Simulation summary

La5Cu4As4O4Cl2 in I4/mmm (r2SCAN structure) was studied in r2SCAN, where its Fermi velocity averaged over the Fermi surface equals 5.04 ×10⁵ m/s.